Simulation summary

Within DFT (r2SCAN), Ca2Rh2Zn3Ga in Cm is found to have a shear modulus μ of 27.0 GPa, a modulus of elasticity of 71.4 GPa, a Poisson ratio of 0.32, a crystallographic density Dx of 6.13 g/cm^3, a bulk modulus B of 64.7 GPa and an elastic anisotropy index Aᵁ of 0.81.